AsTeCl [C2/m] / optB88-vdW / calculated VBM–CBM gap: 0.84 eV
Sc6Bi2PS3 [C2/m] / OFR2 / calculated VBM–CBM gap: 0.00 eV
Cu3GeS4 [I-42m] / DFT-LDA / calculated VBM–CBM gap: 0.00 eV
ordered Cd0.75Hg0.25Se [P-43m] / HSE06 hybrid DFT / calculated VBM–CBM gap: 1.04 eV
InGaPAs [Pmm2], at the lattice parameters of InAlPAs / HSE06 hybrid DFT / calculated VBM–CBM gap: 1.15 eV
Sr2La2Ag2Se3S3 [Cm] / DD-RSH-CAM+SOC / calculated VBM–CBM gap: 2.41 eV
ordered VI1.25Br0.75 [Cm] / HSE06+D3(BJ) (remark: not the ground state) / calculated VBM–CBM gap: 3.56 eV
Ti2Si [P-62m] / WC / calculated VBM–CBM gap: 0.00 eV
Ti3W [Cmcm] / DFT (PBEsol) / calculated VBM–CBM gap: 0.00 eV
Y6In3PN2 [C2/m], at the lattice parameters of Sc6In3PN2 / HSE12s / calculated VBM–CBM gap: 0.00 eV
wurtzite-stannite Cu2CdSiSe4 / SCAN0 / calculated VBM–CBM gap: 2.45 eV
Sr2TeBr2 [P-3m1] / r2SCAN+rVV10 / calculated VBM–CBM gap: 3.31 eV
CoPdSi2 [Pmc21], at the lattice parameters of IrPdSi2 / r2SCAN+rVV10 / calculated VBM–CBM gap: 0.00 eV
TlHIBr [Ima2] / rVV10 / calculated VBM–CBM gap: 1.68 eV
Cu2CdGeSeTe3 [Cm], (001)-plane biaxial strain: +0.75% / r2SCAN meta-GGA (remark: doubtful: the gap is so narrow that the bands may be crossed or inverted) / calculated VBM–CBM gap: 0.10 eV
CsMg4P3 [P4/mmm] / HSE06 hybrid DFT / calculated VBM–CBM gap: 2.07 eV
SrB2PtO6 [R-3], at 4 GPa / GLLB-SC / calculated VBM–CBM gap: 3.80 eV
SnGeO4 [I-4m2], +1% biaxial strain in the (001) plane / HSE06 hybrid DFT / calculated VBM–CBM gap: 3.11 eV
VMoSi2 [Pmm2] / r2SCAN+rVV10 / calculated VBM–CBM gap: 0.00 eV
NaAgCdSiTe4 [I-4] / HSE06 hybrid DFT / calculated VBM–CBM gap: 1.96 eV
CaCd2La [Fm-3m] / r2SCAN meta-GGA / calculated VBM–CBM gap: 0.00 eV
Zn4AsPN6 [Cm] / HSE06 hybrid DFT / calculated VBM–CBM gap: 3.53 eV
Hf3S3Se2Te [Cm] / HSE06+D3(BJ) / calculated VBM–CBM gap: 0.64 eV
Cs2HOCl [P21/m] / B1WC / calculated VBM–CBM gap: 5.00 eV